DFT results

CdI2-type I2Mg was studied in the RPA on parting layers (on PBEsol's orbitals, with r2SCAN+rVV10's spacing and relaxation), where its RPA exfoliation energy equals 9.1 meV/Å^2. Within r2SCAN, ErN4Ta2 (Cmcm, No. 63) is found to have a D_calc of 12.05 g/cc, an energy relative to competing phases of -84 meV per atom and a density of states at the Fermi energy of 0.15 per eV per atom.